Within LAK on r2SCAN geometries, an O atom (bonded to 2 Ga and 1 Zn; 3.04 Å from the defect) at an O vacancy holding one H (charge +1; as H on metal; the missing O was bonded to 2 Ga and 1 Zn; nearest metals Ga at 1.8 Å, Zn at 2.1 Å, Ga at 2.7 Å, Ga at 3.6 Å and Ga at 3.6 Å) in amorphous Ga-Zn oxide (Ga:Zn = 2:1) (remark: such values missed their lab check; a learned potential made the glass) is found to have a C_Q (e²qQ/h) of ¹⁷O of 6.25 MHz.

An O atom (bonded to 3 Ga; to 2 Ga and 1 Zn without the defect; 3.12 Å from the defect) at interstitial H (charge -1; as H on metal; nearest metals Ga at 1.5 Å, Zn at 2.8 Å, Zn at 2.9 Å, Ga at 3.1 Å and Ga at 3.2 Å) in Ga-Zn-O in the amorphous phase (Ga:Zn at. ratio 1:1) was studied in LAK on r2SCAN geometries (remark: such values missed their lab check; a learned potential made the glass; usually not the lowest form at this charge), where its C_Q (e²qQ/h) of ¹⁷O equals -5.08 MHz.

Within DFT (r2SCAN), an O atom (bonded to 1 In, 1 Ga and 1 Zn; 2.85 Å from the defect) at an O vacancy holding two H (charge 0; as two H on metals; the missing O was bonded to 1 Ga and 2 Zn; nearest metals Ga at 1.9 Å, Zn at 1.9 Å, Zn at 2.1 Å, Zn at 3.1 Å and Ga at 3.3 Å) in amorphous InGaZnO_x (In/Ga/Zn molar ratio 1/1/2) (remark: such values missed their lab check; a learned potential made the glass) is found to have a C_Q (e²qQ/h) of ¹⁷O of 5.71 MHz and an asymmetry parameter η of the electric field gradient tensor of 0.60.

Within DFT (r2SCAN), an O atom (bonded to 3 In and 1 Zn at 1.93 to 2.20 Å) in amorphous InGaZnO_x (In/Ga/Zn molar ratio 3/1/1) (pristine, quenched model 6) (remark: such values missed their lab check; a learned potential made the glass) is found to have a C_Q (e²qQ/h) of ¹⁷O of 2.47 MHz and an asymmetry parameter η of the electric field gradient tensor of 0.21.

An O atom (bonded to 4 In at 2.07 to 2.42 Å) in amorphous In-Ga oxide (In:Ga = 2:1) (defect-free, quenched sample 5) was studied in DFT (r2SCAN) (remark: such values missed their lab check; a learned potential made the glass), where its C_Q (e²qQ/h) of ¹⁷O equals -3.46 MHz and its asymmetry parameter η of the electric field gradient tensor equals 0.62.

Within HSE06 on r2SCAN geometries, an O atom (bonded to 1 In, 2 Ga and 1 Zn; 3.89 Å from the defect) at an O vacancy (charge +2; the missing O was bonded to 2 Ga and 2 Zn; nearest metals Ga at 2.1 Å, Zn at 2.2 Å, Zn at 2.5 Å, Ga at 2.6 Å and Ga at 3.4 Å) in amorphous In-Ga-Zn oxide (In:Ga:Zn = 1:2:1) (remark: such values missed their lab check; a learned potential made the glass) is found to have a C_Q (e²qQ/h) of ¹⁷O of -2.41 MHz.

Within LAK on r2SCAN geometries, an O atom (bonded to 2 In and 2 Zn; 3.83 Å from the defect) at interstitial H (charge +1; as a hydroxyl; nearest metals In at 2.5 Å, In at 2.5 Å, In at 2.6 Å, In at 2.7 Å and In at 3.5 Å) in amorphous In-Zn oxide (In:Zn = 1:2) (remark: such values missed their lab check; a learned potential made the glass; includes a lasting rearrangement of the glass; the sign means little, as η is near 1) is found to have a C_Q (e²qQ/h) of ¹⁷O of 2.64 MHz.

An O atom (bonded to 2 Ga and 1 Zn; 3.33 Å from the defect) at an O vacancy (charge +2; the missing O was bonded to 2 Ga and 1 Zn; nearest metals Zn at 2.2 Å, Ga at 2.4 Å, Ga at 2.9 Å, Zn at 3.3 Å and Ga at 3.3 Å) in Ga-Zn-O in the amorphous phase (Ga:Zn at. ratio 5:1) was studied in DFT (r2SCAN) (remark: such values missed their lab check; a learned potential made the glass; includes a lasting rearrangement of the glass), where its C_Q (e²qQ/h) of ¹⁷O equals 5.09 MHz and its asymmetry parameter η of the electric field gradient tensor equals 0.10.

An O atom (bonded to 1 In and 2 Zn; 2.95 Å from the defect) at interstitial H (charge -1; as H on metal; nearest metals In at 1.8 Å, Zn at 2.6 Å, In at 3.1 Å, Zn at 3.1 Å and Zn at 3.1 Å) in In-Zn-O in the amorphous phase (In:Zn at. ratio 1:1) was studied in LAK on r2SCAN geometries (remark: such values missed their lab check; a learned potential made the glass; usually not the lowest form at this charge), where its C_Q (e²qQ/h) of ¹⁷O equals 3.71 MHz.

Within HSE06 on r2SCAN geometries, an O atom (bonded to 3 Ga; to 1 In and 3 Ga without the defect; 2.53 Å from the defect) at an O vacancy (charge 0; the missing O was bonded to 3 Ga; nearest metals Ga at 1.6 Å, Ga at 1.7 Å, Ga at 2.3 Å, Ga at 2.9 Å and Ga at 3.1 Å) in In-Ga-O in the amorphous phase (In:Ga at. ratio 1:2) (remark: such values missed their lab check; a learned potential made the glass) is found to have a C_Q (e²qQ/h) of ¹⁷O of 4.77 MHz.

Within LAK on r2SCAN geometries, an O atom (bonded to 1 Ga and 2 Zn; 2.91 Å from the defect) at interstitial H (charge +1; as a hydroxyl; nearest metals Ga at 2.3 Å, Zn at 2.3 Å, Ga at 2.4 Å, Ga at 2.5 Å and In at 2.8 Å) in amorphous InGaZnO_x (In/Ga/Zn molar ratio 1/4/1) (remark: such values missed their lab check; a learned potential made the glass; the sign means little, as η is near 1) is found to have a C_Q (e²qQ/h) of ¹⁷O of -4.53 MHz.

An O atom (bonded to 1 In, 1 Ga and 1 Zn at 1.82 to 2.06 Å) in amorphous In-Ga-Zn oxide (In:Ga:Zn = 3:2:1) (defect-free, quenched sample 7) was studied in DFT (r2SCAN) (remark: such values missed their lab check; a learned potential made the glass), where its C_Q (e²qQ/h) of ¹⁷O equals 3.74 MHz and its asymmetry parameter η of the electric field gradient tensor equals 0.52.

Within DFT (r2SCAN), an O atom (bonded to 1 Ga and 3 Zn; to 1 Ga and 2 Zn without the defect; 2.89 Å from the defect) at an O vacancy holding one H (charge +1; as H on metal; the missing O was bonded to 4 Zn; nearest metals Zn at 1.6 Å, Zn at 2.0 Å, Zn at 2.1 Å, Zn at 2.9 Å and Zn at 3.5 Å) in Ga-Zn-O in the amorphous phase (Ga:Zn at. ratio 1:5) (remark: such values missed their lab check; a learned potential made the glass) is found to have a C_Q (e²qQ/h) of ¹⁷O of 3.71 MHz and an asymmetry parameter η of the electric field gradient tensor of 0.60.

Within HSE06 on r2SCAN geometries, an O atom (bonded to 2 Ga and 1 Zn at 1.83 to 2.05 Å) in Ga-Zn-O in the amorphous phase (Ga:Zn at. ratio 1:2) (pristine, quenched model 5) (remark: such values missed their lab check; a learned potential made the glass) is found to have a C_Q (e²qQ/h) of ¹⁷O of 4.65 MHz.

Within DFT (r2SCAN), an O atom (bonded to 1 In and 3 Zn at 2.02 to 2.10 Å) in In-Zn-O in the amorphous phase (In:Zn at. ratio 5:1) (pristine, quenched model 3) (remark: such values missed their lab check; a learned potential made the glass) is found to have a C_Q (e²qQ/h) of ¹⁷O of -2.92 MHz and an asymmetry parameter η of the electric field gradient tensor of 0.46.

Within LAK on r2SCAN geometries, an O atom (bonded to 3 Ga; 3.26 Å from the defect) at interstitial H (charge -1; as H on metal; nearest metals Ga at 1.6 Å, Ga at 2.3 Å, Ga at 3.0 Å, Ga at 3.1 Å and Ga at 3.2 Å) in amorphous Ga2O3 (a-Ga2O3) (remark: such values missed their lab check; a learned potential made the glass; usually not the lowest form at this charge) is found to have a C_Q (e²qQ/h) of ¹⁷O of 5.72 MHz.